Computed values

| Crystal | Space group | System | Method | Remark | Result |
|---|---|---|---|---|---|
| Cd2ZnSSe2(11-20) | P3m1, no. 156 | slab thickness = 6.2 Å | DFT (r2SCAN) | - | ionization potential 6.00 eV |
| Cd3B2O6 | P-1, no. 2 | point defect V_{O}^0 (site 2 of 6), 44-atom supercell | DFT (r2SCAN) | - | mean radial displacement of the defect's first coordination shell (positive outward) -0.134 Å; maximum host-atom displacement 0.476 Å |
| AgInGeO4(100) | I-4, no. 82 | slab thickness = 8.1 Å | DFT-LDA | - | conduction band minimum below the vacuum level 6.22 eV |
| TaMoS2Se2 | - | point defect I_{S} (next to 2 Mo and 1 Ta) in a sheet, 1 of 12 replaced | hybrid DFT (HSE06) | - | ΔE_sub 0.32 eV |
| ordered ScAs0.5Sb0.5 | C2/m, no. 12 | - | hybrid DFT (HSE06) | - | V/N 22.7 Å^3/atom |
| magnesium zirconium nitride (MgZrN2) | I41/amd, no. 141 | (101) surface, slab thickness = 4.0 Å | r²SCAN+SOC | - | ionization potential 4.35 eV |
| BaGa4Al3 | P4/mmm | Zn substituting for Al (8-fold site), 8.33% Zn | DFT (r2SCAN) | - | unit-cell edge length a 4.682 Å; unit-cell parameter c 7.808 Å; average bond length at the dopant site (8 nearest neighbors) 2.649 Å; ΔV_atom/V_atom -0.818 % |
| ordered Al1.5In0.5O3 | Cm, no. 8 | - | PBEsol+D3 | doubtful: it includes the strain energy of another functional's geometry | ΔEf -2.68 eV/atom |
| francium thallium rhodium fluoride (Fr2TlRhF6) | Fm-3m, no. 225 | (110) surface, slab thickness = 6.5 Å | hybrid DFT (HSE06) | - | mean distance to the closest neighbouring atom 2.230 Å; geometric slab thickness excluding atomic radii 5.108 Å; minimum interatomic distance 1.945 Å |
| Hf4SSe6Te | Cm | neutral Hf vacancy (next to 2 S, 2 Se and 2 Te), 36-atom cell, from the pure elements | PET-OMat-S (machine-learned potential) | doubtful: it includes the strain energy of another functional's geometry | E_form 5.58 eV |
| palladium platinum fluoride (PdPt2F9) | P321, no. 150 | - | PET-MAD-S 1.6 (machine-learned potential) | - | ΔEf -1.38 eV/atom |
| Rh2O3(II)-type Al2O3 | - | point defect Mo_{Al}, 6.25% Mo doping | SCAN | - | total magnetization of the cell 3 Bohr magnetons |